Ba<sub>2</sub>CoO<sub>3</sub> [Immm] | r2SCAN meta-GGA | density of electronic states g(E) within roughly 0.4 eV on either side of the Fermi level 0.300 states/eV per atom | degree of spin polarisation around E<sub>F</sub> -63.94 % | maximum phonon frequency at Γ (simulation cell) 497.4 cm^-1 | largest local magnetic moment (spin contribution) 1.385 μB
TiCoAgCu [P4mm], at 8 GPa | DFT-LDA | density of electronic states g(E) within roughly 0.2 eV on either side of the Fermi level 0.869 states/eV per atom | ⟨v<sub>F</sub>⟩ 2.296 10⁵ m/s